{"compound": "hexagonal lanthanum(0001)/zinc diselenide (100)", "method": "r2SCAN+rVV10 with HSE06 band edges", "remark": "this method failed a lab check: a barrier's change between two metals on one substrate", "Φ_Bn [eV]": 0.44, "Φ_Bp [eV]": 1.21}